{"formula": "monoclinic C11H9NO4", "sg": "P2_1", "xc": "r2SCAN+rVV10 shifted to the HSE06 gap", "E_onset (direct absorption, α = 1/μm) [eV]": 4.09, "theoretical onset–gap separation (E_onset − E_gap) [eV]": 0.03, "E_onset (direct absorption, α = 10/μm) [eV]": 4.37, "linear absorption coefficient (direct transitions, 589 nm) [per μm]": 0.00, "ideal solar cell efficiency for a 0.5 μm thick absorber with direct absorption only [%]": 0.0}